Computed values

- Al2SbAs (#115), zinc interstitial, an ordered alloy: HSE06 (remark: a lower state may be missing; spin-orbit coupling matters here, and is left out; this method missed its lab check) (+2/+1) CTL above the VBM 0.39 eV, (+2/+1) CTL below the CBM 0.95 eV, (+1/0) CTL above the VBM 0.88 eV, (+1/0) CTL below the CBM 0.46 eV
- rhombohedral LaAlO3, magnesium dopant on an aluminum site, net spin 1 μB at charge 0 and 0 μB at charge -1: DD-r2SCAN (0/−1) CTL above the VBM 0.70 eV, (0/−1) CTL below the CBM 5.54 eV
- cubic diamond (C), carbon–tin complex (C_{i}–Sn_{C}), in its lowest form at each charge: DD-r2SCAN (remark: depends on the cell's size; the spin is unsure) (0/−1) CTL above the VBM 3.27 eV, pressure coefficient of ε(0/-1) − EV 2 meV/GPa, linear pressure coefficient of E_CBM − ε(0/-1) 4 meV/GPa
- diamond-cubic Ge (Fd-3m), Ga on Ge's site next to Ga on Ge's site, net spin 1 μB at charge -1 and 0 μB at charge -2: HSE06 (remark: the pair isn't bound at some charges) (−1/−2) CTL above the VBM 0.22 eV, (−1/−2) CTL below the CBM 0.57 eV
- an extra Ir atom in amorphous GeSe, mean over cells' lowest sites: PBEsol on r2SCAN geometries (remark: not checked against measurements; a learned potential made the glass) (+1/−1) CTL above the VBM 0.47 eV
- Si2CN4 (Aea2), interstitial Pt: HSE06 (remark: a lower state may be missing; spin-orbit coupling matters here, and is left out; less sure for a partly filled d or f shell; the host's gap may be too narrow; this method missed its lab check) (+2/0) CTL above the VBM 1.82 eV, (+2/0) CTL below the CBM 3.97 eV
- diamond cubic Si, sulfur–carbon complex (S_{Si}–C_{Si}), net spin 1 μB at charge +1 and 0 μB at charge 0: HISS (remark: this method missed its lab check) (+1/0) CTL above the VBM 0.68 eV, (+1/0) CTL below the CBM 0.74 eV
- zinc-blende GaAs (F-43m), Cu on Ga's site next to Si on As's site, in its lowest form at each charge: r²SCAN (remark: the pair may not be bound) (−1/−2) CTL above the VBM 0.59 eV, pressure coefficient of ε(-1/-2) − EV 12 meV/GPa, linear pressure coefficient of E_CBM − ε(-1/-2) 98 meV/GPa
- free-standing 1T-ZrSe2 monolayer with Si at the Se site: HSE06 (remark: depends on the cell's size; a charge is only barely stable; such values missed their lab check) (0/−2) CTL above the VBM 1.07 eV, (0/−2) CTL below the CBM 0.13 eV, vacuum-referenced (0/-2) charge transition level -5.11 eV
- cassiterite (SnO2), potassium dopant on a tin site: DD-RSH-CAM (remark: the host's gap may be too wide) (+1/0) CTL above the VBM 1.95 eV, (+1/0) CTL below the CBM 2.19 eV, (0/−1) CTL above the VBM 2.22 eV, (0/−1) CTL below the CBM 1.93 eV
- 4H-SiC, magnesium–boron complex (Mg_{Si}–B_{Si}), in its lowest form at each charge: HSE06 (remark: the spin is unsure; not checked against measurements) (0/−1) CTL above the VBM 0.67 eV, pressure coefficient of ε(0/-1) − EV 1 meV/GPa, linear pressure coefficient of E_CBM − ε(0/-1) 1 meV/GPa
- InGaZnO4 (P2/m), Li on Zn's site next to N on O's site, with its cations ordered, on the O site with 2 Ga + 2 Zn neighbours at a mean 2.03 Å, net spin 2 μB at charge +2 and 1 μB at charge +1, in a metastable form at charge +2: HISS (remark: one charge is never the lowest (negative U); this method missed its lab check) (+2/+1) CTL above the VBM 1.45 eV, (+2/+1) CTL below the CBM 2.59 eV
- Ni adatom on freestanding monolayer 2H-WSe2 under 4% biaxial tensile strain: HSE06 (remark: the same atoms are lower as another defect; such values missed their lab check) (+1/0) CTL above the VBM 0.68 eV, (+1/0) CTL below the CBM 0.81 eV, vacuum-referenced (+1/0) charge transition level -4.91 eV
- β-Ga2O3 (C2/m), Na on Ga's site, on the Ga site with 6 O neighbours at a mean 2.00 Å, net spin 0 μB at charge 0 and 1 μB at charge -1: HSE06 (0/−1) CTL above the VBM 1.36 eV, (0/−1) CTL below the CBM 2.85 eV
- HfSiO4 (I41/amd), Co on Hf's site, net spin 6 μB at charge +1 and 5 μB at charge 0: HSE06 (remark: the same atoms are lower as another defect; the spin is unsure) (+1/0) CTL above the VBM 0.33 eV, (+1/0) CTL below the CBM 6.91 eV
- In3AlAs4 (#215), platinum dopant on an indium site, an ordered alloy: r2SCAN+rVV10 with HSE06 band edges (remark: spin-orbit coupling matters here, and is left out; less sure for a partly filled d or f shell) (+1/0) CTL above the VBM 0.28 eV, (+1/0) CTL below the CBM 0.75 eV, (0/−1) CTL above the VBM 0.70 eV, (0/−1) CTL below the CBM 0.34 eV
- MgZn3Se4 (#215), cobalt interstitial, an ordered alloy: DD-RSH-CAM (remark: a lower state may be missing; less sure for a partly filled d or f shell; this method missed its lab check) (+2/+1) CTL above the VBM 2.00 eV, (+2/+1) CTL below the CBM 1.37 eV
- α-Al2O3 (#167), vacancy–gallium complex (Vac_{O}–Ga_{Al}), net spin 0 μB at charge +2 and 1 μB at charge +1, in a metastable form at charge +1: HISS (remark: one charge is never the lowest (negative U); this method missed its lab check) (+2/+1) CTL above the VBM 4.19 eV, (+2/+1) CTL below the CBM 5.25 eV
- rutile GeO2 (#136), silicon–arsenic complex (Si_{Ge}–As_{Ge}), in its lowest form at each charge: HSE06 (remark: its two charges lie on unlike sites or axes; not checked against measurements) (+1/−1) CTL above the VBM 3.56 eV, pressure coefficient of ε(+1/-1) − EV 35 meV/GPa, linear pressure coefficient of E_CBM − ε(+1/-1) 18 meV/GPa
- tetragonal SrTiO3 (I4/mcm), Al on Ti's site, net spin 1 μB at charge 0 and 0 μB at charge -1: HSE06 (remark: one charge is never the lowest (negative U); depends on the cell's size; the host itself traps this carrier about as well; may include a distortion of the host itself) (0/−1) CTL above the VBM 0.31 eV, (0/−1) CTL below the CBM 3.04 eV
- BiSbTe3 (#10), tungsten dopant on a bismuth site, an ordered alloy: r2SCAN+rVV10 with HSE06 band edges (remark: an unsure finite-size correction; spin-orbit coupling matters here, and is left out; less sure for a partly filled d or f shell; a charge may not be stable; this method missed its lab check) (+3/0) CTL above the VBM 0.06 eV, (+3/0) CTL below the CBM 0.54 eV
- Ga3AlP4 (#215), platinum dopant on an aluminum site, an ordered alloy: G0W0 from r2SCAN + r2SCAN relaxation energies (remark: spin-orbit coupling matters here, and is left out; less sure for a partly filled d or f shell; a lower state may be missing; not converged with the cell's size; not checked against measurements) (−1/−2) CTL above the VBM 1.80 eV
- wurtzite GaN (P63mc), Al on Ga's site next to P on N's site, net spin 1 μB at charge +1 and 0 μB at charge 0: HISS (remark: the pair isn't bound at some charges; this method missed its lab check) (+1/0) CTL above the VBM 0.40 eV, (+1/0) CTL below the CBM 3.66 eV
- InAl7N8 (#8), palladium dopant on an aluminum site, an ordered alloy, on the 2a site with 4 N neighbours at a mean 1.91 Å: DD-RSH-CAM (remark: less sure for a partly filled d or f shell) (+1/0) CTL above the VBM 1.16 eV, (+1/0) CTL below the CBM 4.05 eV, (0/−1) CTL above the VBM 2.55 eV, (0/−1) CTL below the CBM 2.66 eV, (−1/−2) CTL above the VBM 3.64 eV, (−1/−2) CTL below the CBM 1.58 eV
- normal spinel MgAl2O4, argon interstitial: HSE06 (remark: not converged with the cell's size; a lower state may be missing; the carriers may be the host's own; a charge may not be stable; the host's gap may be too narrow; this method missed its lab check) (+1/0) CTL above the VBM 2.74 eV, (+1/0) CTL below the CBM 4.44 eV
- Mg3CdTe4 (#215), phosphorus dopant on a cadmium site, an ordered alloy: G0W0 from r2SCAN + r2SCAN+rVV10 relaxation energies (remark: spin-orbit coupling matters here, and is left out; a charge may not be stable; the host's gap may be too narrow; not converged with the cell's size; not checked against measurements) (+2/+1) CTL above the VBM 0.41 eV, (+1/0) CTL above the VBM 1.88 eV, (0/−1) CTL above the VBM 1.76 eV, (−2/−3) CTL above the VBM 3.01 eV
- cubic Sc2O3 (Ia-3), interstitial Ru: HSE06 (remark: a lower state may be missing; less sure for a partly filled d or f shell; the carriers may be the host's own; a charge may not be stable; the host's gap may be too narrow; this method missed its lab check) (+4/+3) CTL above the VBM 0.53 eV, (+4/+3) CTL below the CBM 5.18 eV
- HfZrO4 (#7), gold dopant on a hafnium site, net spin 1 μB at charge 0 and 0 μB at charge -1: DD-r2SCAN (0/−1) CTL above the VBM 1.84 eV, (0/−1) CTL below the CBM 4.49 eV
- CuAu-I ordered InGaAs2, chromium dopant on a gallium site, an ordered alloy, in its lowest form at each charge: DD-r2SCAN (remark: not checked against measurements) (0/−1) CTL above the VBM 0.51 eV, pressure coefficient of ε(0/-1) − EV 14 meV/GPa, linear pressure coefficient of E_CBM − ε(0/-1) 86 meV/GPa
- B4C (#8), manganese interstitial: HSE06 (remark: a lower state may be missing; less sure for a partly filled d or f shell; the host's gap may be too narrow; this method missed its lab check) (+2/+1) CTL above the VBM 1.27 eV, (+2/+1) CTL below the CBM 2.53 eV, (+1/0) CTL above the VBM 1.97 eV, (+1/0) CTL below the CBM 1.83 eV, (0/−1) CTL above the VBM 2.88 eV, (0/−1) CTL below the CBM 0.92 eV
- A-La2O3, carbon dopant on an oxygen site, net spin 2 μB at charge +2 and 1 μB at charge +1: HSE06 (remark: one charge is never the lowest (negative U)) (+2/+1) CTL above the VBM 3.00 eV, (+2/+1) CTL below the CBM 2.24 eV
- alpha-quartz SiO2 (P3221), Zr on Si's site next to a vacancy of O, net spin 0 μB at charge +2 and 1 μB at charge +1, in a metastable form at charge +1: HSE06 (remark: it has rearranged away from the named sites; one charge is never the lowest (negative U); an unsure charge correction) (+2/+1) CTL above the VBM 4.57 eV, (+2/+1) CTL below the CBM 3.25 eV